Simulation summary

| Compound | Space group | Functional | Result |
|---|---|---|---|
| trigonal BaAlPbH | P3m1 | r2SCAN+rVV10 | dE_g/dP 110 meV/GPa; calculated band gap volume deformation potential -4.32 eV; calculated logarithmic volume derivative of the minimum direct bandgap -4.32 eV; K 39.1 GPa |
| orthorhombic Ca2ScAlSe5 | Cmc21 | DFT-r2SCAN | dE_g/dP -49.3 meV/GPa; calculated band gap volume deformation potential 2.14 eV; calculated logarithmic volume derivative of the minimum direct bandgap 1.92 eV; K 43.4 GPa |
| orthorhombic ZnTe2O5 | Pbcn | DFT-r2SCAN | dE_g/dP -12.9 meV/GPa; calculated band gap volume deformation potential 0.91 eV; calculated logarithmic volume derivative of the minimum direct bandgap 0.91 eV; K 70.8 GPa |
| tetragonal Sr3CoON2 | P4/mmm | DFT-r2SCAN | dE_g/dP -34.3 meV/GPa; calculated band gap volume deformation potential 2.72 eV; calculated logarithmic volume derivative of the minimum direct bandgap 1.18 eV; normalized volume derivative of the magnetic moment, (V/M)(dM/dV) 0.15; K 79.3 GPa |